Calculated properties

With RPBE + transition-state theory with r²SCAN vibrations, we obtain for the Al vacancy at the C15-Al2Ca(111) surface with Ca termination (top atoms rearranged into the most stable geometry found in the bulk-terminated surface cell) (remark: the same calculation in r2SCAN missed its lab check on pure metals' adatoms; this form of the face wouldn't be stable in equilibrium) a log10 of the defect diffusivity in cm²/s at 300 °C of -18.5, a log10 of the mass-transfer surface diffusivity δs·Ds in cm^3/s at 100 °C, stoichiometric composition of -52.3, a log10 of the mass-transfer surface diffusivity δs·Ds in cm^3/s at 300 °C, stoichiometric composition of -36.2 and a log10 of the mass-transfer surface diffusivity δs·Ds in cm^3/s at 400 °C, stoichiometric composition of -31.7.
Calculations on the Ru adatom on hcp Ru(10-11) (ideal cut, lowest-energy termination) with PBEsol + transition-state theory with r²SCAN vibrations (remark: the same calculation in r2SCAN missed its lab check) yield a log10 of the defect diffusivity along [010] in cm²/s at 300 °C of -12.8, a log10 of the mass-transfer surface diffusivity δs·Ds in cm^3/s along [010] at 100 °C of -37.8, a log10 of the mass-transfer surface diffusivity δs·Ds in cm^3/s along [010] at 300 °C of -28.1 and a log10 of the mass-transfer surface diffusivity δs·Ds in cm^3/s along [010] at 400 °C of -25.4.